{"formula": "Sc4CuAu3", "sg": "Im-3m", "xc": "r²SCAN", "average DOS within approximately ±0.4 eV of the Fermi level [states/eV per atom]": 0.666}
{"formula": "rocksalt ScS", "xc": "GGA-PBEsol", "average DOS within approximately ±0.4 eV of the Fermi level [states/eV per atom]": 0.508, "Hill shear modulus [GPa]": 57.96, "Young's modulus (Voigt–Reuss–Hill average) [GPa]": 148.1, "elastic stiffness c11 [GPa]": 267.6, "elastic stiffness c12 [GPa]": 32.35, "elastic stiffness c44 [GPa]": 34.55}
{"formula": "TaNbN2", "sg": "P-6m2", "case": "1:1 superlattice", "xc": "DFT-LDA", "average DOS within approximately ±0.4 eV of the Fermi level [states/eV per atom]": 0.101}
{"formula": "rocksalt ScSb", "sg": "Fm-3m", "xc": "DFT-LDA", "average DOS within approximately ±0.4 eV of the Fermi level [states/eV per atom]": 0.217}
{"formula": "simple cubic Bi", "xc": "GGA-PBEsol", "remark": "doubtful", "average DOS within approximately ±0.4 eV of the Fermi level [states/eV per atom]": 0.608, "ΔE relative to R-3m [meV per atom]": 37.37}
{"formula": "bcc W", "xc": "LAK", "average DOS within approximately ±0.4 eV of the Fermi level [states/eV per atom]": 0.375}
{"formula": "HfV2B6", "sg": "R-3m", "xc": "TPSS", "average DOS within approximately ±0.4 eV of the Fermi level [states/eV per atom]": 0.399}
{"formula": "YLuCo6B4", "sg": "P6/mmm", "xc": "r²SCAN", "average DOS within approximately ±0.4 eV of the Fermi level [states/eV per atom]": 0.574}
{"formula": "CsCl-type ScCu", "xc": "GGA-PBE", "average DOS within approximately ±0.4 eV of the Fermi level [states/eV per atom]": 0.794}
{"formula": "TaV", "sg": "Pm-3m", "xc": "r²SCAN", "average DOS within approximately ±0.4 eV of the Fermi level [states/eV per atom]": 1.515, "mixing enthalpy (reference states: V and Ta, both in space group Im-3m) [meV per atom]": 22.45}
{"formula": "Ru3Pd", "sg": "Pm-3m", "xc": "rSCAN", "average DOS within approximately ±0.4 eV of the Fermi level [states/eV per atom]": 1.131}
{"formula": "CaHg", "sg": "R-3m", "xc": "GGA-PBEsol", "average DOS within approximately ±0.4 eV of the Fermi level [states/eV per atom]": 0.595}
{"formula": "CsCl-type RuAl", "xc": "WC", "average DOS within approximately ±0.4 eV of the Fermi level [states/eV per atom]": 0.740}
{"formula": "Nb2C", "sg": "P-3m1", "xc": "DFT-LDA", "average DOS within approximately ±0.4 eV of the Fermi level [states/eV per atom]": 0.513}
{"formula": "HfTaC2", "sg": "P4/mmm", "case": "1:1 superlattice", "xc": "GGA-PBE", "average DOS within approximately ±0.4 eV of the Fermi level [states/eV per atom]": 0.264, "orientationally averaged unscreened plasma frequency [eV]": 6.509, "Drude plasma frequency for light polarized in the basal plane [eV]": 6.351, "Drude plasma frequency for light polarized along c [eV]": 6.814, "ρ0λ averaged over transport directions [10⁻¹⁶ Ω m²]": 9.849, "ρ0λ within the basal plane [10⁻¹⁶ Ω m²]": 10.31}
{"formula": "AlB2-type NbB2", "xc": "LAK", "average DOS within approximately ±0.4 eV of the Fermi level [states/eV per atom]": 0.301}
{"formula": "pyrite-type PtSb2", "sg": "Pa-3", "xc": "GGA-PBEsol", "average DOS within approximately ±0.4 eV of the Fermi level [states/eV per atom]": 0.176, "Hill shear modulus [GPa]": 61.70, "Young's modulus (Voigt–Reuss–Hill average) [GPa]": 158.3, "elastic stiffness c11 [GPa]": 235.7, "elastic stiffness c12 [GPa]": 64.37, "elastic stiffness c44 [GPa]": 49.42, "experimental value": "C11 260 GPa (pyrite, single crystal, 298 K, ultrasonic pulse-echo), C12 68 GPa (pyrite, single crystal, 298 K, ultrasonic pulse-echo), C44 59 GPa (pyrite, single crystal, 298 K, ultrasonic pulse-echo)"}
{"formula": "TiNbH4", "sg": "P4/mmm", "xc": "DFT-LDA", "average DOS within approximately ±0.4 eV of the Fermi level [states/eV per atom]": 0.383}
{"formula": "VMo2B6", "sg": "R-3m", "xc": "GGA-PBEsol", "average DOS within approximately ±0.4 eV of the Fermi level [states/eV per atom]": 0.473, "maximum zone-centre vibrational frequency of the computational cell [cm^-1]": 891.2}
{"formula": "CdPb", "sg": "P4/mmm", "xc": "WC", "average DOS within approximately ±0.4 eV of the Fermi level [states/eV per atom]": 0.420}
{"formula": "BaCd", "sg": "R-3m", "xc": "DFT-LDA", "average DOS within approximately ±0.4 eV of the Fermi level [states/eV per atom]": 0.785}
{"formula": "B2 RhAl", "sg": "Pm-3m", "xc": "GGA-PBE", "average DOS within approximately ±0.4 eV of the Fermi level [states/eV per atom]": 0.299, "orientationally averaged unscreened plasma frequency [eV]": 4.848, "ρ0λ averaged over transport directions [10⁻¹⁶ Ω m²]": 17.14}
{"formula": "InSn3", "sg": "I4/mmm", "xc": "GGA-PBEsol", "remark": "doubtful: the k-mesh, or the interpolation on it, may be too coarse", "average DOS within approximately ±0.4 eV of the Fermi level [states/eV per atom]": 0.467}
{"formula": "In", "sg": "R-3m", "xc": "r²SCAN", "average DOS within approximately ±0.4 eV of the Fermi level [states/eV per atom]": 0.382}
{"formula": "In3BN4", "sg": "P-43m", "xc": "GGA-PBEsol", "remark": "doubtful", "average DOS within approximately ±0.4 eV of the Fermi level [states/eV per atom]": 0.024}
{"formula": "AlB2-type VB2", "sg": "P6/mmm", "xc": "GGA-PBE", "average DOS within approximately ±0.4 eV of the Fermi level [states/eV per atom]": 0.408}
{"formula": "RuB2", "sg": "Pmmn", "xc": "vdW-DF", "average DOS within approximately ±0.4 eV of the Fermi level [states/eV per atom]": 0.261}
{"formula": "cubic SiP2", "xc": "GGA-PBEsol", "average DOS within approximately ±0.4 eV of the Fermi level [states/eV per atom]": 0.135}
{"formula": "NbMo2B6", "sg": "R-3m", "xc": "GGA-PBE", "average DOS within approximately ±0.4 eV of the Fermi level [states/eV per atom]": 0.390, "Hill shear modulus [GPa]": 166.5, "Young's modulus (Voigt–Reuss–Hill average) [GPa]": 419.7, "maximum zone-centre vibrational frequency of the computational cell [cm^-1]": 868.4, "excess enthalpy over a mechanical mixture of P6/mmm NbB2 and P6/mmm MoB2 [meV per atom]": -10.18, "Poisson's ratio (Voigt–Reuss–Hill average)": 0.260}
{"formula": "Y2SbP", "sg": "P4/mmm", "xc": "r2SCAN+rVV10", "average DOS within approximately ±0.4 eV of the Fermi level [states/eV per atom]": 0.098}
{"formula": "rocksalt ZrN", "sg": "Fm-3m", "xc": "WC", "average DOS within approximately ±0.4 eV of the Fermi level [states/eV per atom]": 0.321}
{"formula": "SrLaBi", "sg": "Imm2", "xc": "r²SCAN", "average DOS within approximately ±0.4 eV of the Fermi level [states/eV per atom]": 1.000, "excess enthalpy over a mechanical mixture of I4/mmm Sr2Bi and I4/mmm La2Bi [meV per atom]": 112.4}